Calculated properties

Within DD-RSH-CAM, O vacancy in BaTiO3 (Amm2) (site 4e at 0.5 0.24 0.27) (remark: further charges may be stable; By its imaginary polar vibration the perfect crystal would distort at 0 K, and these numbers are for the undistorted form) is found to have a full width at half maximum of the emission band at 300 K for hole capture at charge +1 of 0.85 eV.
Within HSE06, Co(PF6)2 (P-1) is found to have a calculated monolayer band gap of 5.34 eV.
Within HSE06, the (Sc(Ga)–P(N)) defect complex in wurtzite GaN (P63mc) is found to have a metastable charge-state transition level (4+/3+) referenced to the VBM of 0.11 eV and a metastable charge-state transition level (4+/3+) under the CBM of 3.09 eV.
the (110) InNOZn surface (Pmc21) (outermost layer InNOZn, subsurface InNOZn, from the bulk band edges) was studied in r2SCAN, where its electron affinity equals 5.13 eV.